Sc₃BiTe₂(0 0 1) surface (Immm), 6.2 Å film | r2SCAN+SOC | average DOS within approximately ±0.2 eV of the Fermi level: 0.601 states/eV per atom
Ti5In3 (Cmmm), Sn substituting for In (next to 4 In and 8 Ti), 1 in 12 | DFT-PBEsol | average DOS within approximately ±0.4 eV of the Fermi level: 1.224 states/eV per atom